formula; symmetry; system; observed; functional; ΔEf [eV atom⁻¹]
magnesium cadmium zinc arsenide MgCdZnAs2; I41/acd, tetragonal; -; -; r2SCAN+rVV10; -0.4
INbO2; Cm, monoclinic; -; -; r2SCAN+rVV10; -2.0
BrH4P; P4/nmm, tetragonal; -; formation enthalpy -30.5 kcal/mol (298 K); r2SCAN+rVV10; -0.2
BBe2CuS4; Pnma, orthorhombic; -; -; r2SCAN+rVV10; -0.8
P4PdSi3; I-42m, tetragonal; -; -; r2SCAN+rVV10; -0.2
magnesium nickel telluride MgNiTe; F-43m, cubic; -; -; r²SCAN; -0.5
PtPaSe; P4/nmm; -; -; LDA; -1.2
Al3N3OZn; P3m1, trigonal; -; -; r²SCAN; -1.7
sodium tin nitride NaSnN; R3m, rhombohedral; -; -; r2SCAN+rVV10; -0.2
Al2Ca3Ge2O12Sr; P-4m2, tetragonal; -; -; r2SCAN+rVV10; -2.7
magnesium cobalt oxide Mg15CoO16; P4/mmm, tetragonal; -; -; r2SCAN+U; -2.9
Ta8InSn; R-3m; -; -; r²SCAN; 0.1
indium gallium oxide In2GaO4; Fd-3m, cubic; -; -; r²SCAN; -1.6
Sn3As4; P-43m; -; -; r²SCAN; -0.1
Al2CoIrRu2Ti2; R3m, rhombohedral; -; -; r²SCAN; -0.9
monoclinic O2Zr; P21/c, monoclinic; -; formation enthalpy -261.5 kcal/mol (monoclinic, 298 K); r²SCAN; -3.7
As2S3; C2; -; As2S3 (amorphous): formation enthalpy -66.9 kJ/mol (298.15 K); r2SCAN+rVV10; -0.2
C14 Laves phase Tc2Zr; -; -; -; r²SCAN; -0.4
Ti2BS; P63/mmc; -; -; r²SCAN; -1.2
B2O7SiSr2; P21, monoclinic; no spin; -; r²SCAN; -3.0
Lu2PtTe2; R-3m; -; -; r2SCAN+rVV10; -1.1
rubidium titanium oxide Rb2TiO3; Cmce, orthorhombic; -; -; r2SCAN+U; -2.6
K2YO2; P-3m1; -; -; r²SCAN; -2.3
CY2 electride; R-3m, rhombohedral; -; -; r2SCAN+D4; -0.4